Simulation summary

Task: estimate the DFT-r2SCAN result for CuAgHgGeSe3Te (space group P1, no. 1).
Answer: average distance d_avg from Cu to the 4 nearest atoms 2.442 Å

Q: What does DFT-PBEsol give for NaCu2Ag3Cl6 (space group C2, no. 5)?
A: The average distance d_avg from Cu to the 4 nearest atoms is 2.290 Å and the average distance d_avg from Na to the 4 nearest atoms is 2.680 Å.

Task: estimate the DFT-r2SCAN result for Sc2CuRh3Si4 (space group C222, no. 21).
Answer: average distance d_avg from Cu to the 4 nearest atoms 2.361 Å

Q: What does DFT-r2SCAN give for Ba3Cu2AgO6 (space group C2/m, no. 12)?
A: The average distance d_avg from Cu to the 4 nearest atoms is 1.951 Å and the average distance d_avg from Ag to the 4 nearest atoms is 2.226 Å.

Task: estimate the DFT-r2SCAN result for YCuSe2 (space group C2/m, no. 12).
Answer: average distance d_avg from Cu to the 4 nearest atoms 2.457 Å

Q: What does DFT-PBEsol give for Na2CuAg3Cl6 (space group C2, no. 5)?
A: The average distance d_avg from Cu to the 4 nearest atoms is 2.294 Å and the average distance d_avg from Na to the 4 nearest atoms is 2.667 Å.

Q: What does DFT-r2SCAN give for Cu2HgGeS3Te (space group Cm, no. 8)?
A: The average distance d_avg from Cu to the 4 nearest atoms is 2.377 Å.